AcOOH-mediated oxidation of the silicon model compound SiH2(OH)–SiH(SiH3)2 at its Si–Si bond in water, 3 extra explicit H2O, [etchant] = 1 M, multistep oxidation pathway / r²SCAN-D4/SMD//B3LYP-D4 (remark: this method missed its lab check; the change with temperature is unreliable) / log10 of the reaction rate per bond in 1/s from the Eyring equation at 80 °C with 1 M etchant 2.7
the aqueous cleavage of the Si-N bond of Si(NH2)(OH)2-N(SiH3)2 (a cluster model of silicon nitride) by HF, 3 further explicit waters, etchant at 1 mol/L, associative path / ωB97M-V/C-PCM//B3LYP-D4 (remark: this method missed its lab check; the change with temperature is unreliable; probably overstates the barrier, as another protonated group would leave first; a lower path may exist; ωB97M-V's Si-N barriers are far below those from measured etch rates) / log10 of the reaction rate per bond in 1/s from the Eyring equation at 80 °C with 1 M etchant 1.7
water attack on cluster-modeled SiO2 (Si(OSiH3)(OH)2-OSiH3) with Si-O bond rupture in aqueous solution, 3 additional explicit water molecules, pure water, associative mechanism / PBE0-D3(BJ)/SMD//B3LYP-D4 (remark: this method missed its lab check; the change with temperature is unreliable) / log10 of the per-bond transition state theory rate in s⁻¹ at 80 °C in pure H2O -1.5 / log10 of the per-bond transition state theory rate in s⁻¹ at 160 °C in pure H2O -0.8
wet-etch step in which aqueous OH⁻ breaks the Si-O bond of the SiO2 cluster model Si(OH)3-OSiH3, 2 additional explicit water molecules, 1 M etchant, associative mechanism / r²SCAN-D4/SMD//B3LYP-D4 (remark: this method missed its lab check; the change with temperature is unreliable) / log10 of the reaction rate per bond in 1/s from the Eyring equation at 80 °C with 1 M etchant 5.3
Si-Ge bond oxidation in an aqueous medium with H2O2 as the oxidizing agent (SiGe represented by a Si(GeH3)F2-GeH3 cluster), 3 extra explicit H2O, [etchant] = 1 M, multistep oxidation pathway / PBE0-D3(BJ)/SMD//B3LYP-D4 (remark: this method missed its lab check; the change with temperature is unreliable; ωB97M-V's barriers for Ge and SiGe are far above those from measured etch rates) / log10 of the reaction rate per bond in 1/s from the Eyring equation at 80 °C with 1 M etchant 2.4
the aqueous cleavage of the Si-H bond of Si(GeH3)(OH)2-H (a cluster model of SiGe) by HF2⁻, 3 further explicit waters, etchant at 1 mol/L, associative path / r²SCAN-D4/SMD//B3LYP-D4 (remark: this method missed its lab check; the change with temperature is unreliable) / log10 of the reaction rate per bond in 1/s from the Eyring equation at 80 °C with 1 M etchant 4.8
aqueous-phase reaction of HF2⁻ with Si(SiH3)F2-SiH3 (Si cluster model) that breaks the Si-Si bond, 3 additional explicit water molecules, 1 M etchant, associative mechanism / ωB97M-V/C-PCM//B3LYP-D4 (remark: this method missed its lab check; the change with temperature is unreliable) / log10 of the reaction rate per bond in 1/s from the Eyring equation at 80 °C with 1 M etchant 1.4
the aqueous cleavage of the Si-N bond of Si(OH)3-N(SiH3)2 (a cluster model of silicon nitride) by H2F3⁻, 3 further explicit waters, etchant at 1 mol/L, associative path / PBE0-D3(BJ)/SMD//B3LYP-D4 (remark: this method missed its lab check; the change with temperature is unreliable; ωB97M-V's Si-N barriers are far below those from measured etch rates) / log10 of the reaction rate per bond in 1/s from the Eyring equation at 80 °C with 1 M etchant 2.3
Si nitride Si-N bond cleavage by NH2O⁻ (Si(NH2)3-NH2 cluster, aqueous phase), 3 additional explicit water molecules, 1 M etchant, associative mechanism / ωB97M-V/C-PCM//B3LYP-D4 (remark: this method missed its lab check; the change with temperature is unreliable; ωB97M-V's Si-N barriers are far below those from measured etch rates) / log10 of the reaction rate per bond in 1/s from the Eyring equation at 80 °C with 1 M etchant 3.3
wet-etch step in which aqueous F⁻ together with NH4⁺ breaks the Si-O bond of Si(OH)2F-OSi(OH)3 (cluster model for SiO2), extra explicit H2O: 3, etchant: 1 mol/L, preassociated, mechanism: associative / ωB97M-V/C-PCM//B3LYP-D4 (remark: this method missed its lab check; the change with temperature is unreliable) / log10 of the per-bond transition state theory rate in s⁻¹ at 80 °C with 1 M preformed etchant complex 4.2
aqueous cleavage of the Ge-Si bond of Ge(OSiH3)2(SiH3)-SiH3 (a cluster model of SiGe under its native oxide) by F⁻, 3 additional explicit water molecules, 1 M etchant, associative mechanism / ωB97M-V/C-PCM//B3LYP-D4 (remark: this method missed its lab check; the change with temperature is unreliable; B3LYP-D4 and ωB97M-V disagree, so the saddle may be misplaced; ωB97M-V's barriers for Ge and SiGe are far above those from measured etch rates) / log10 of the reaction rate per bond in 1/s from the Eyring equation at 80 °C with 1 M etchant -7.6
reaction Si(SiH3)2(OH)-SiH3 + HF (Si-Si cleavage, aqueous, Si cluster model), no further explicit waters, etchant at 1 mol/L, direct path with no adduct / DLPNO-CCSD(T)/CBS//B3LYP-D4 plus ωB97M-V/SMD solvation (remark: this method missed its lab check; the change with temperature is unreliable) / log10 of the reaction rate per bond in 1/s from the Eyring equation at 80 °C with 1 M etchant -14.2
aqueous etch step in which H2O, aided by the H2PO4⁻ ion, breaks the Si-O bond of the SiO2 model cluster SiF3-OSiH3, 3 additional explicit water molecules, 1 M etchant, associative mechanism / PBE0-D3(BJ)/SMD//B3LYP-D4 (remark: this method missed its lab check; the change with temperature is unreliable) / log10 of the reaction rate per bond in 1/s from the Eyring equation at 80 °C with 1 M etchant 5.8 / log10 of the reaction rate per bond in 1/s from the Eyring equation at 160 °C with 1 M etchant 6.0
aqueous cleavage of the P-O bond of [PH(O)2-OCH2CH3]⁻ by acid hydrolysis with H3O⁺, adduct-free direct pathway, 1 M etchant, 3 added explicit waters / LC-ωPBE-D3(BJ)/SMD//B3LYP-D4 (remark: this method missed its lab check; the change with temperature is unreliable) / log10 of the reaction rate per bond in 1/s from the Eyring equation at 80 °C with 1 M etchant -5.5 / log10 of the reaction rate per bond in 1/s from the Eyring equation at 160 °C with 1 M etchant -3.8
aqueous-phase reaction of the [BF3-F]⁻ anion with water to break the B-F bond, adduct-free direct route in pure H₂O, 3 explicit waters in addition to the reactants / PBE0-D3(BJ)/SMD//B3LYP-D4 (remark: this method missed its lab check; the change with temperature is unreliable) / log10 of the per-bond transition state theory rate in s⁻¹ at 80 °C in pure H2O -8.8 / log10 of the per-bond transition state theory rate in s⁻¹ at 160 °C in pure H2O -5.6
Si-Si bond oxidation in an aqueous medium with HO2⁻ as the oxidant (silicon represented by a Si(SiH3)2(OH)-SiH3 cluster), 4 extra explicit H2O, [etchant] = 1 M, multistep oxidation pathway / r²SCAN-D4/SMD//B3LYP-D4 (remark: this method missed its lab check; the change with temperature is unreliable) / log10 of the reaction rate per bond in 1/s from the Eyring equation at 80 °C with 1 M etchant 6.9
hydrolysis of the Si–N bond in the silicon nitride cluster model Si(NH2)F2-NHSiH3 by water in aqueous solution, 3 additional explicit water molecules, pure water, associative mechanism / ωB97M-V/C-PCM//B3LYP-D4 (remark: this method missed its lab check; the change with temperature is unreliable; probably overstates the barrier, as another protonated group would leave first; another path, with a much lower barrier, may be taken instead; ωB97M-V's Si-N barriers are far below those from measured etch rates) / log10 of the per-bond transition state theory rate in s⁻¹ at 80 °C in pure H2O 3.8 / log10 of the per-bond transition state theory rate in s⁻¹ at 160 °C in pure H2O 4.3
the aqueous cleavage of the Al-O bond of [C2H8AlO8]⁺ (SMILES O=C1[O][Al+:1](<-[OH2])(<-[OH2])(<-[OH2])(<-[OH2:2])[O]C1=O, between its mapped atoms) by water, 3 further explicit waters, in pure water, water exchange / ωB97M-V/C-PCM//B3LYP-D4 (remark: this method missed its lab check; the change with temperature is unreliable; ωB97M-V's barriers on metals are below measured ones) / log10 of the per-bond transition state theory rate in s⁻¹ at 80 °C in pure H2O 7.5 / log10 of the per-bond transition state theory rate in s⁻¹ at 160 °C in pure H2O 8.6
cleavage of the Si-N bond in Si(NH2)2F-NHSiH3 (a Si3N4 model cluster) by aqueous F⁻, 6 additional explicit water molecules, 1 M etchant, associative mechanism / ωB97M-V/C-PCM//B3LYP-D4 (remark: this method missed its lab check; the change with temperature is unreliable; probably overstates the barrier, as another protonated group would leave first; ωB97M-V's Si-N barriers are far below those from measured etch rates) / log10 of the reaction rate per bond in 1/s from the Eyring equation at 80 °C with 1 M etchant 2.2
cleavage of the Si-N bond in Si(OH)3-NH2 (a Si3N4 model cluster) by aqueous F⁻, 1 further explicit water, etchant at 1 mol/L, associative path / PBE0-D3(BJ)/SMD//B3LYP-D4 (remark: this method missed its lab check; the change with temperature is unreliable; with so few waters the separated reactants lie too high, so the etchant seems too reactive; ωB97M-V's Si-N barriers are far below those from measured etch rates) / log10 of the reaction rate per bond in 1/s from the Eyring equation at 80 °C with 1 M etchant 8.8
the aqueous cleavage of the Si-O bond of Si(CH3)3-OSiH3 (a cluster model of a low-k organosilicate) by water (helped by NH3), 3 further explicit waters, etchant at 1 mol/L, direct path with no adduct / r²SCAN-D4/SMD//B3LYP-D4 (remark: this method missed its lab check; the change with temperature is unreliable) / log10 of the reaction rate per bond in 1/s from the Eyring equation at 80 °C with 1 M etchant -1.7
the aqueous oxidation of the Ga-As bond of Ga(OH)2(H2O)-AsH2 (a cluster model of GaAs) by HO2⁻, 3 further explicit waters, etchant at 1 mol/L, multistep oxidation / r²SCAN-D4/SMD//B3LYP-D4 (remark: this method missed its lab check; the change with temperature is unreliable; leaves out a competing branch in which the oxidant splits; B3LYP-D4 and ωB97M-V disagree, so the saddle may be misplaced; the metal has fewer neighbors than in many solids, so may react far more easily than its film; the metal may hold too few waters; ωB97M-V's barriers on metals are below measured ones) / log10 of the reaction rate per bond in 1/s from the Eyring equation at 80 °C with 1 M etchant 5.5
reaction of HF2⁻(aq) with the low-k SiOCH model cluster Si(OSiH3)2(CH3)-OSiH3 that cleaves the Si–O bond, 3 additional explicit water molecules, 1 M etchant, associative mechanism / LC-ωPBE-D3(BJ)/SMD//B3LYP-D4 (remark: this method missed its lab check; the change with temperature is unreliable) / log10 of the reaction rate per bond in 1/s from the Eyring equation at 80 °C with 1 M etchant 0.6
aqueous-phase Si–O bond-breaking reaction between H3PO4 and SiH3-OH, 3 additional explicit water molecules, 1 M etchant, associative mechanism / DLPNO-CCSD(T)/CBS//B3LYP-D4 plus ωB97M-V/SMD solvation (remark: this method missed its lab check; the change with temperature is unreliable) / log10 of the reaction rate per bond in 1/s from the Eyring equation at 80 °C with 1 M etchant 0.6 / log10 of the reaction rate per bond in 1/s from the Eyring equation at 160 °C with 1 M etchant 1.2
aqueous cleavage of the Ga-O bond of Ga(OH)2(H2O)-OZn(OH)(H2O)2 (a cluster model of an oxide of In, Ga, Zn or Sn, such as IGZO or ITO) by H2O2 (keeping its O-O bond), pathway with the entering group first bound to the metal, at 1 M etchant with 3 more explicit waters / PBE0-D3(BJ)/SMD//B3LYP-D4 (remark: this method missed its lab check; the change with temperature is unreliable; the metal has fewer neighbors than in many solids, so may react far more easily than its film; the metal may hold too few waters; ωB97M-V's barriers on metals are below measured ones; forms with a further bridge, which can be much lower, were left out) / log10 of the reaction rate per bond in 1/s from the Eyring equation at 80 °C with 1 M etchant 4.8
low-k OSG Si-O scission by HF with H3PO4 (aqueous, cluster model Si(CH3)3-OSiH3), 3 extra explicit H2O, [preassociated etchant] = 1 M, direct route, no adduct / LC-ωPBE-D3(BJ)/SMD//B3LYP-D4 (remark: this method missed its lab check; the change with temperature is unreliable) / log10 of the per-bond transition state theory rate in s⁻¹ at 80 °C with 1 M preformed etchant complex -3.5 / log10 of the per-bond transition state theory rate in s⁻¹ at 160 °C with 1 M preformed etchant complex -2.4
Ge–F bond cleavage in Ge(OH)3-F by HCl in aqueous solution, extra explicit H2O: 3, etchant: 1 mol/L, preassociated, mechanism: associative / LC-ωPBE-D3(BJ)/SMD//B3LYP-D4 (remark: this method missed its lab check; the change with temperature is unreliable) / log10 of the per-bond transition state theory rate in s⁻¹ at 80 °C with 1 M preformed etchant complex 6.6
aqueous cleavage of the B-O bond of B(OH)2-OSi(OH)3 (a cluster model of borosilicate glass) by water (helped by NH4⁺), 3 additional explicit water molecules, 1 M etchant, associative mechanism / PBE0-D3(BJ)/SMD//B3LYP-D4 (remark: this method missed its lab check; the change with temperature is unreliable) / log10 of the reaction rate per bond in 1/s from the Eyring equation at 80 °C with 1 M etchant 2.6
reaction SiH(SiH3)2-SiH3 + HF (Si-Si cleavage, aqueous, Si cluster model), adduct-free direct pathway, 1 M etchant, 3 added explicit waters / DLPNO-CCSD(T)/CBS//B3LYP-D4 plus ωB97M-V/SMD solvation (remark: this method missed its lab check; the change with temperature is unreliable) / log10 of the reaction rate per bond in 1/s from the Eyring equation at 80 °C with 1 M etchant -8.4
cleavage of the SiH(OH)-Si backbond by OH⁻ in water on an edge of the H-capped Si10 cage model of Si(100), 3 additional explicit water molecules, 1 M etchant, associative mechanism / r²SCAN-D4/SMD//B3LYP-D4 (remark: this method missed its lab check; the change with temperature is unreliable) / log10 of the reaction rate per bond in 1/s from the Eyring equation at 80 °C with 1 M etchant 3.7
the aqueous cleavage of the Si-N bond of Si(NH2)3-NHSiF3 (a cluster model of silicon nitride) by F⁻, 3 further explicit waters, etchant at 1 mol/L, associative path / ωB97M-V/C-PCM//B3LYP-D4 (remark: this method missed its lab check; the change with temperature is unreliable; ωB97M-V's Si-N barriers are far below those from measured etch rates) / log10 of the reaction rate per bond in 1/s from the Eyring equation at 80 °C with 1 M etchant -0.5
the aqueous cleavage of the In-N bond of In(OH)2(H2O)-NHIn(OH)2(H2O) (a cluster model of InN) by water, 3 further explicit waters, in pure water, hydrolysis / LC-ωPBE-D3(BJ)/SMD//B3LYP-D4 (remark: this method missed its lab check; the change with temperature is unreliable; the metal has fewer neighbors than in many solids, so may react far more easily than its film; the metal may hold too few waters; ωB97M-V's barriers on metals are below measured ones; forms with a further bridge, which can be much lower, were left out) / log10 of the per-bond transition state theory rate in s⁻¹ at 80 °C in pure H2O 3.8 / log10 of the per-bond transition state theory rate in s⁻¹ at 160 °C in pure H2O 5.5